Cs2Mg(SO4)2·6H2O [P21/c]
functional: r2SCAN shifted to the HSE06 gap
direct-transition absorption onset at α = 1 × 10⁴ cm⁻¹: 8.11 eV
theoretical excess of the optical onset over the energy gap: 1.17 eV
direct-transition absorption onset at α = 10 × 10⁴ cm⁻¹: 8.92 eV
direct optical absorption coefficient α at λ = 589 nm: 0.00 per μm
ideal PCE at 0.5 μm absorber thickness (direct transitions only): 0.0 %

Y12Fe6Ge [Im-3]
functional: r2SCAN
shortest Fe–Fe distance: 2.18 Å
distance between the nearest yttrium and iron atoms: 2.77 Å
distance between the nearest yttrium and germanium atoms: 3.45 Å

La6BiAs2Se3 [C2/m]
functional: r2SCAN+rVV10
incompressibility: 69 GPa

KLa2AgS4 [Cmcm]
functional: r2SCAN+rVV10
electron band mass: 0.95 m₀

BiInGeO5 [C2/c]
functional: r2SCAN
mean Bi Bader volume: 18.3 Å³
mean In Bader volume: 11.5 Å³
mean Ge Bader volume: 8.0 Å³
mean O Bader volume: 14.1 Å³

Tb2Te4O11 [C2/c]
functional: r2SCAN
formation energy from the elements: -2.00 eV/atom

Zr4N3 [C2/m]
functional: r2SCAN
elastic modulus c11: 349 GPa
elastic modulus c12: 130 GPa
elastic modulus c13: 146 GPa
elastic modulus c22: 366 GPa
elastic modulus c23: 128 GPa
elastic modulus c33: 366 GPa

BaLa2Ag2In2 [R-3m]
functional: r2SCAN
EFG Vzz (Ba): 1.06 ×10²¹ V/m²
Ba-site field-gradient asymmetry parameter: 0.00
magnitude of the Ba quadrupole coupling constant: 6.02 MHz
Ba NQR frequency ν_NQR (highest line): 3.01 MHz
EFG Vzz (La): 6.48 ×10²¹ V/m²
La-site field-gradient asymmetry parameter: 0.00

CsIrO4 [I4_1/a]
functional: r2SCAN
valence-band separation Ev1 − Ev2 within the VBM spin channel: 0.02 eV

WCo [P6_3/mmc]
functional: r2SCAN
EFG Vzz (Co): 0.37 ×10²¹ V/m²
Co-site field-gradient asymmetry parameter: 0.41
magnitude of the Co quadrupole coupling constant: 3.74 MHz
Co NQR frequency ν_NQR (highest line): 0.787 MHz

KNaSrCl4 [Imma]
functional: r2SCAN+rVV10
energy offset between the first and second valence bands: 0.01 eV

Y2MnRuSi2 [P-4m2]
functional: r2SCAN
mean Bader charge on yttrium atoms: 1.52 e
mean Bader charge on manganese atoms: 0.41 e
mean Bader charge on ruthenium atoms: -1.04 e
mean Bader charge on silicon atoms: -1.21 e

TlAgMnBr6 [P312]
functional: r2SCAN+U+rVV10
absolute value of the spin moment μS at the Mn site (SOC included): 4.54 μB

La2FeCo [R3m]
functional: r2SCAN+rVV10
shear modulus G: 5.7 GPa
tensile modulus: 16.3 GPa
Poisson's ratio: 0.42
mass per unit volume: 6.29 g/cm^3
bulk modulus −V(∂P/∂V): 32.4 GPa
universal anisotropy index A^U: 23

NaMgCuH4 [P2_1/m]
functional: r2SCAN
copper 3d occupation number per atom: 9.8
mean energy of the filled copper 3d states measured from the valence band edge: -2.48 eV
hydrogen 1s occupation number per atom: 1.5
mean energy of the filled hydrogen 1s states measured from the valence band edge: -3.65 eV

La3Zn3Al2 [Cmcm]
functional: r2SCAN
plasma frequency: 2.31 eV
root-mean-square Fermi velocity: 2.82 ×10⁵ m/s
ρλ: 28.7 ×10⁻¹⁶ Ω m²
smallest principal plasma frequency: 2.11 eV
largest principal plasma frequency: 2.61 eV
resistivity scaling figure of merit ρλ for the best axis: 25.2 ×10⁻¹⁶ Ω m²

Mg2Ir3PtSi4 [P-4m2]
functional: r2SCAN
imaginary part of the interband dielectric function at 3 eV: 9.9
imaginary part of the interband dielectric function at 5 eV: 6.9

LaRhSi2 [Cmcm]
functional: r2SCAN
unscreened plasma energy of the conduction electrons: 4.63 eV
minimum principal-axis bare plasma energy ħω_p,min: 2.71 eV
energy of the lowest plasmon mode: 15.40 eV
opaque-surface solar absorptance α_sol: 45 %
daylight transmittance of a 10 nm film: 31 %
width of the hyperbolic frequency range: 0.00 eV

CsH5P2O6 [C2/c]
functional: r2SCAN
formation energy from the elements: -1.58 eV/atom

Rb2CuAuF6 [I4/mmm]
functional: r2SCAN
mean Bader charge on rubidium atoms: 0.91 e
mean Bader charge on copper atoms: 1.40 e
mean Bader charge on gold atoms: 1.12 e
mean Bader charge on fluorine atoms: -0.72 e

Ba3NiRu2O9 [P6_3/mmc]
functional: HSE06
theoretical smallest direct gap: 2.62 eV

LaYMg3 [Imma]
functional: r2SCAN
magnetic moment at the La site: -0.04 μB

ZrSbSe4 [C2/m]
functional: r2SCAN+rVV10
imaginary part of the interband dielectric function at 3 eV: 6.0
imaginary part of the interband dielectric function at 5 eV: 13

NaTlPdF6 [P4_2nm]
functional: r2SCAN
electron band mass: 0.80 m₀

ScNb6Sn5 [R-3m]
functional: r2SCAN
Sc 3d PDOS at EF (states/eV/Sc atom): 0.25
Nb 4d PDOS at EF (states/eV/Nb atom): 0.54
Sn 5s PDOS at EF (states/eV/Sn atom): 0.013
Sn 5p PDOS at EF (states/eV/Sn atom): 0.13

Pd6Ag2BAs [R-3]
functional: r2SCAN
mean Pd Bader volume: 16.8 Å³
mean Ag Bader volume: 17.3 Å³
mean B Bader volume: 6.0 Å³
mean As Bader volume: 15.1 Å³

VRhAl2 [P4/mmm]
functional: r2SCAN
magnetic moment per atom: 0.00 μ_B/atom

C6H8FeN4O3 [P-1]
functional: r2SCAN+rVV10
nitrogen 2p occupation number per atom: 3.0
mean energy of the filled nitrogen 2p states measured from the valence band edge: -6.23 eV
hydrogen 1s occupation number per atom: 0.6
mean energy of the filled hydrogen 1s states measured from the valence band edge: -6.29 eV

NaSrFeH6 [F-43m]
functional: r2SCAN
density of states effective mass for electrons: 5.1 m₀
CB effective density of states at 300 K: 2.9e+20 per cm³
ΔE to next CB (same spin): 1.13 eV
hole density-of-states effective mass: 38 m₀
valence-band effective DOS at 300 K: 5.9e+21 per cm³
valence-band separation Ev1 − Ev2 within the VBM spin channel: 0.00 eV

Y5Ru19P12 [P-62m]
functional: r2SCAN
elastic modulus c11: 343 GPa
elastic modulus c12: 196 GPa
elastic modulus c13: 154 GPa
elastic modulus c33: 321 GPa
elastic modulus c44: 122 GPa

Ca2Ga6Al [P-3m1]
functional: r2SCAN
g(EF): 0.32 per eV per atom

TaCo4Zn [F-43m]
functional: r2SCAN
wavelength of the reflectance dip: 420 nm
reflectivity at the dip: 51 %